Computed values

When the sodium silver bismuth telluride NaAgBi2Te4 (Imma, no. 74) is calculated with r²SCAN+rVV10, the density is 7.22 g/cc, the decomposition energy ΔE_d (compound minus competing phases) is 20 meV atom⁻¹ and the cohesive energy is 2.83 eV/atom.
When the thallium strontium fluoride TlSrF3 (R3c, no. 161) is calculated with r²SCAN+rVV10, the density is 5.97 g/cc and the cohesive energy is 4.62 eV/atom.
When Pb2IF3 (Cmcm, no. 63) is calculated with r2SCAN, the density is 6.72 g/cc, the decomposition energy ΔE_d (compound minus competing phases) is 40 meV atom⁻¹ and the cohesive energy is 3.67 eV/atom.
When the potassium copper cobalt sulfide K4Cu4Co3S8 (P1, no. 1) is calculated with r2SCAN, the density is 3.69 g/cc, the decomposition energy ΔE_d (compound minus competing phases) is 14 meV atom⁻¹, the cohesive energy is 3.75 eV/atom and the electronic density of states at the Fermi level N(E_F) is 0.22 per eV per atom.
We ran r²SCAN+rVV10 on the cesium manganese oxide CsMnO2 (Cmcm, no. 63) and found that its density is 4.22 g/cc, its decomposition energy ΔE_d (compound minus competing phases) is 55 meV atom⁻¹ and its cohesive energy is 4.43 eV/atom.
When the zirconium aluminum carbide ZrAl4C4 (P-3m1, no. 164) (no spin) is calculated with r2SCAN, the density is 3.86 g/cc, the cohesive energy is 6.00 eV/atom and the electronic density of states at the Fermi level N(E_F) is 0.08 per eV per atom.
We ran PBEsol on the cesium barium protactinium oxide CsBaPaO4 (I4mm, no. 107) and found that its density is 6.93 g/cc.
When the iron chromium oxide Fe3CrO6 (P1, no. 1) is calculated with r²SCAN+U, the density is 4.85 g/cc and the decomposition energy ΔE_d (compound minus competing phases) is 54 meV atom⁻¹.
We ran PBE on ScSCl (P63mc, no. 186) and found that its density is 2.29 g/cc, its decomposition energy ΔE_d (compound minus competing phases) is 51 meV atom⁻¹ and its cohesive energy is 4.86 eV/atom.
When MgTeO3 (P1, no. 1) is calculated with r²SCAN+rVV10, the density is 4.38 g/cc and the cohesive energy is 4.45 eV/atom.
When intermetallic Y12Ni4Cu3 (Immm, no. 71) is calculated with r2SCAN, the density is 5.45 g/cc, the cohesive energy is 4.39 eV/atom and the electronic density of states at the Fermi level N(E_F) is 1.118 per eV per atom.
When intermetallic Hf3Ir3PbBi2 (Imm2, no. 44) is calculated with r2SCAN, the density is 14.54 g/cc, the decomposition energy ΔE_d (compound minus competing phases) is 68 meV atom⁻¹, the cohesive energy is 5.95 eV/atom and the electronic density of states at the Fermi level N(E_F) is 0.63 per eV per atom.
When the gold scandium oxide AuScO2 (R-3m, no. 166) is calculated with r²SCAN+rVV10, the density is 8.33 g/cc, the decomposition energy ΔE_d (compound minus competing phases) is 26 meV atom⁻¹ and the cohesive energy is 5.89 eV/atom.
When BaCdSi (P-6m2) is calculated with r2SCAN, the density is 5.13 g/cc, the cohesive energy is 3.01 eV/atom and the electronic density of states at the Fermi level N(E_F) is 0.269 per eV per atom.
We ran PBE on Ac2O2(CN2) (Cmce, no. 64) and found that its density is 7.54 g/cc and its cohesive energy is 6.63 eV/atom.
When TiCl3 (R-3c) is calculated with PBE, the density is 2.75 g/cc, the decomposition energy ΔE_d (compound minus competing phases) is 116 meV atom⁻¹, the cohesive energy is 3.95 eV/atom and the electronic density of states at the Fermi level N(E_F) is 1.00 per eV per atom. Experiment gives TiCl3 (hexagonal) a density of 2.64 g/cm³ (298 K). Experiment gives TiCl3 (phase not stated) a cohesive energy of 3.93 eV per atom (heats of formation).
When GeSe2 (Fdd2) is calculated with r²SCAN+rVV10, the density is 4.38 g/cc, the decomposition energy ΔE_d (compound minus competing phases) is 11 meV atom⁻¹ and the cohesive energy is 3.44 eV/atom. Experimentally, GeSe2 (layered, α-GeS2 type, P21/c) has a density of 4.39 g/cm³. Experimentally, GeSe2 (phase not stated) has a cohesive energy of 3.14 eV per atom (heats of formation).
When the lanthanum manganese aluminum boride LaMn2Al2B (P4/mmm, no. 123) is calculated with PBE, the density is 5.42 g/cc, the decomposition energy ΔE_d (compound minus competing phases) is 114 meV atom⁻¹, the cohesive energy is 4.53 eV/atom and the electronic density of states at the Fermi level N(E_F) is 0.58 per eV per atom.
We ran r2SCAN on MnTaN2 (R-3m) and found that its density is 10.21 g/cc, its decomposition energy ΔE_d (compound minus competing phases) is 133 meV atom⁻¹, its cohesive energy is 6.07 eV/atom and its electronic density of states at the Fermi level N(E_F) is 0.24 per eV per atom.
We ran r²SCAN+rVV10 on the rubidium ytterbium bromide RbYb2Br5 (I4/mcm, no. 140) and found that its density is 5.89 g/cc, its decomposition energy ΔE_d (compound minus competing phases) is 20 meV atom⁻¹ and its cohesive energy is 3.73 eV/atom.
When the thorium plutonium telluride ThPuTe2 (Fm-3m, no. 225) is calculated with r2SCAN, the density is 10.71 g/cc, the decomposition energy ΔE_d (compound minus competing phases) is 5 meV atom⁻¹ and the cohesive energy is 4.79 eV/atom.
When Hg5Sb2Te3 (Pmma, no. 51) (no spin) is calculated with r2SCAN, the density is 7.71 g/cc, the cohesive energy is 1.50 eV/atom and the electronic density of states at the Fermi level N(E_F) is 0.03 per eV per atom.
We ran r2SCAN on the lithium thallium fluoride Li3Tl2F7 (R3m, no. 160) and found that its density is 5.70 g/cc, its decomposition energy ΔE_d (compound minus competing phases) is 57 meV atom⁻¹ and its cohesive energy is 3.79 eV/atom.
When hexagonal Gd2O3 (P-3m1) is calculated with PBE, the density is 8.33 g/cc, the decomposition energy ΔE_d (compound minus competing phases) is 51 meV atom⁻¹ and the cohesive energy is 6.76 eV/atom. When Gd2O3 (Ia-3) is measured, the density is 7630 kg/m³.